Q: What does PET-OMat-S (machine-learned potential) give for VTaO4 (P21/c)?
A: The G_VRH is 98.22 GPa, the VRH Young's modulus is 254.0 GPa, the Poisson's ratio from the Hill-averaged bulk and shear moduli is 0.293, the longitudinal wave velocity of the polycrystalline aggregate is 6.886 km/s, the speed of sound (shear waves, polycrystal) is 3.727 km/s and the Debye temperature from elastic constants is 547.3 K.

Task: estimate the HSE result for a (010)-oriented La₃ScO₆ surface (#38) (film thickness 4.7 Å) (remark: doubtful: the cell's symmetry or starting geometry may have kept it from a lower structure).
Answer: ionization potential 4.56 eV

Task: estimate the r²SCAN result for a (110)-oriented HfZr₄Zn surface (#123) (film thickness 8.9 Å).
Answer: work function 3.96 eV

Q: What does r2SCAN+D3(BJ) give for TaW₂S₆ (#8)?
A: The cell volume per atom is 18.3 Å^3/atom.